First-principles data

interstitial H in amorphous In-Ga-Zn oxide (In:Ga:Zn = 2:3:1), charge +1, as a hydroxyl whose O is bonded to Ga at 1.91 Å, Ga at 1.98 Å, In at 2.50 Å, with the next O 1.9 Å from H by DFT (r2SCAN) (remark: a learned potential made the glass; this method's wavenumbers just missed their lab check) → harmonic ν(O-H) 3395 cm⁻¹, oxygen–hydrogen bond length 0.983 Å, H Bader charge 0.64 e